DFT results

Calculations on Cr2B (I4/mcm) (r2SCAN structure) with LAK (remark: the lattice has imaginary phonons at 295 K in one or more functionals) yield an a-axis ρ₀λ figure of merit in the constant-mean-free-path approximation of 14.6 ×10⁻¹⁶ Ω m², a ρ₀λ product along c (constant mean free path approximation) of 5.72 ×10⁻¹⁶ Ω m² and a ρλ product (constant mean free path, from the direction-averaged conductivity) of 9.64 ×10⁻¹⁶ Ω m².

With DFT-r2SCAN, we obtain for Rh3P2 (P-4m2) (structure optimized with r2SCAN) (remark: the lattice has imaginary phonons at 295 K in one or more functionals) an a-axis ρ₀λ figure of merit in the constant-mean-free-path approximation of 16.5 ×10⁻¹⁶ Ω m², a ρ₀λ product along c (constant mean free path approximation) of 13.5 ×10⁻¹⁶ Ω m² and a ρλ product (constant mean free path, from the direction-averaged conductivity) of 15.4 ×10⁻¹⁶ Ω m².

With DFT-PBEsol, we obtain for Mn5Si3-type Ti5Si3 (remark: not checked against measurements) an a-axis ρ₀λ figure of merit in the constant-mean-free-path approximation of 26.1 ×10⁻¹⁶ Ω m², a ρ₀λ product along c (constant mean free path approximation) of 16.0 ×10⁻¹⁶ Ω m² and a directionally averaged resistivity–mean free path product, constant-λ approximation of 21.5 ×10⁻¹⁶ Ω m².

Calculations on VRh3 (Pm-3m) (structure optimized with r2SCAN) with DFT-PBEsol yield a ρ₀λ product (constant mean free path approximation) of 9.14 ×10⁻¹⁶ Ω m².

Calculations on KCu4S3 (P4/mmm) (structure optimized with r2SCAN) with LAK yield an a-axis ρ₀λ figure of merit in the constant-mean-free-path approximation of 21.8 ×10⁻¹⁶ Ω m², a ρ₀λ product along c (constant mean free path approximation) of 104 ×10⁻¹⁶ Ω m² and a ρλ product (constant mean free path, from the direction-averaged conductivity) of 29.6 ×10⁻¹⁶ Ω m².

With DFT-r2SCAN, we obtain for Ti2Rh6B (Fm-3m) (structure optimized with r2SCAN) a ρ₀λ product (constant mean free path approximation) of 10.9 ×10⁻¹⁶ Ω m².

Calculations on B2 ScCd (Pm-3m) (structure optimized with r2SCAN) with DFT-HSE06 yield a ρ₀λ product (constant mean free path approximation) of 12.1 ×10⁻¹⁶ Ω m².

With DFT-HSE06, we obtain for TaNiP2 (Pnma) (after r2SCAN structural relaxation, unit cell with b < a < c) an a-axis ρ₀λ figure of merit in the constant-mean-free-path approximation of 20.6 ×10⁻¹⁶ Ω m², a product of bulk resistivity and electron mean free path for current along b, with constant mean free path of 24.5 ×10⁻¹⁶ Ω m², a ρ₀λ product along c (constant mean free path approximation) of 34.5 ×10⁻¹⁶ Ω m² and a ρλ product (constant mean free path, from the direction-averaged conductivity) of 25.3 ×10⁻¹⁶ Ω m².

Calculations on delta-TaN (Fm-3m) with RPBE (remark: not checked against measurements; the phonons aren't converged; the lattice has imaginary phonons at 295 K in one or more functionals) yield a ρ₀λ product (constant mean free path approximation) of 4.73 ×10⁻¹⁶ Ω m².

Calculations on Ti2Ga3 (P4/m) (structure optimized with r2SCAN) with r2SCAN+SOC yield an a-axis ρ₀λ figure of merit in the constant-mean-free-path approximation of 14.1 ×10⁻¹⁶ Ω m², a ρ₀λ product along c (constant mean free path approximation) of 19.4 ×10⁻¹⁶ Ω m² and a ρλ product (constant mean free path, from the direction-averaged conductivity) of 15.5 ×10⁻¹⁶ Ω m².

Calculations on BaAu2Sb2 (P2_1/m) (after r2SCAN structural relaxation, unit cell with b < a < c) with DFT-PBEsol (remark: without dispersion, so weakly bound layers or chains may lie too far apart) yield a ρλ product (constant mean free path, from the direction-averaged conductivity) of 23.4 ×10⁻¹⁶ Ω m².

With LAK, we obtain for TlMo3Te3 (P6_3/m) (structure optimized with r2SCAN) (remark: without dispersion, so weakly bound layers or chains may lie too far apart; its Fermi surface is small, so slight doping could change this greatly) an a-axis ρ₀λ figure of merit in the constant-mean-free-path approximation of 8730 ×10⁻¹⁶ Ω m², a ρ₀λ product along c (constant mean free path approximation) of 52.9 ×10⁻¹⁶ Ω m² and a ρλ product (constant mean free path, from the direction-averaged conductivity) of 157 ×10⁻¹⁶ Ω m².